DFT results

At the PBEsol level, the Ti-Ta-Mo compound TiTaMo$_{6}$ (space group #123) shows a density of states within about 0.2 eV of the Fermi level of 0.583 states/eV per atom.

At the PBE level, the Co-Cu-Al compound CoCuAl$_{2}$ (space group #123) (using the RhCuAl$_{2}$ cell parameters) shows a density of states within about 0.2 eV of the Fermi level of 0.344 states/eV per atom, a mean Fermi velocity of 6.387 10⁵ m/s, a spin polarisation near the Fermi level of -0.63 % and a largest spin moment on one atom of 0.644 μB.